1. NiPtV6 in Pm-3, No. 200, neutral Ni-on-vanadium antisite (Ni_V), 32 atoms/cell: PBEsol average DOS within approximately ±0.4 eV of the Fermi level 1.206 states/eV per atom